Computed values

crystal	space group	case	method	theoretical widest DOS gap near the Fermi level EF [eV]	theoretical HOMO-LUMO gap [eV]
monoclinic KHBrI	Pm, monoclinic	Cl-for-I substitution (Cl_I), 1 in 8	rVV10	3.373	3.373
orthorhombic Pb₄SSe₂Te	Cmmm, orthorhombic	neutral O interstitial (Oᵢ), 32-atom cell	HISS	0.893	0.893